First-principles data

PBEsol run on rutile cell of 8 TiO2 formula units with 1 Ti replaced with Al and 1 H inserted interstitially, most stable arrangement found, (001)-oriented film, 0% in-plane biaxial strain, P1 symmetry, axes of the ideal rutile cell, a ≤ b, monodomain, clamped-cell response at 0 K (remark: the same calculation in r2SCAN+rVV10 missed its lab check; r2SCAN+rVV10 missed a lab check of how strain shifts anatase's soft mode; undoped rutile TiO2 comes out much too soft) finished: induced out-of-plane polarisation at a field of 1 MV/cm, in the softer sense = 13.56 μC/cm², out-of-plane energy storage density at 1 MV/cm (softer polarity) = 6.25 J/cm³
PBEsol run on Sr-site-substituted SrTiO3 in the perovskite structure (4 Ca per 8 f.u.), one quasi-random cell, (110) film at +2% biaxial strain, space group P1, pseudocubic axes a ≤ b, single domain at 0 K and fixed strain (remark: the same calculation in r2SCAN+rVV10 missed its lab check; the perovskite cell's tilts and polarity may come from its cation order; for one orientation of the dopants; the field probably drives it into or near another form; the cell is polar, so this may be a frozen ferroelectric's response; r2SCAN+rVV10 missed a lab check of how strain shifts anatase's soft mode; omits the quantum motion that keeps real SrTiO3 non-polar) finished: induced out-of-plane polarisation at a field of 1 MV/cm, in the softer sense = 12.57 μC/cm², out-of-plane energy storage density at 1 MV/cm (softer polarity) = 7.42 J/cm³